Calculated properties

r²SCAN predicts that Ti₂Pd₂AlSb (space group Ama2, No. 40) (at 2.5 GPa) has a theoretical electronic band gap of 0.72 eV.
PBEsol+DMFT predicts that Sc2Ru6B (space group Fm-3m) has a largest long-lived d-shell local moment in the paramagnetic state of 0.179 μ_B, a highest instantaneous on-site magnetic moment of the d electrons of 1.527 μ_B and a quasiparticle mass renormalization of 1.200.
PBEsol predicts that MgHgMn₂Te₄ (space group R3m, No. 160) (remark: not the ground state) has a ΔH_f of -0.16 eV per atom.
SevenNet-l3i5 (machine-learned potential) gives PdRh₃Ni₄As₂P₂ (space group P1, No. 1) an E − E(I4mm ordering) of -16.65 meV per atom.